DFT results

We ran HSE06 (partly with r²SCAN force constants) + T-matrix on Ge on Si's site in 3C-SiC (F-43m) (neutral) (remark: not checked against measurements) and found that its first (lowest) phonon-scattering resonance frequency, from phase shifts, whether sharp or broad is 6.8 THz.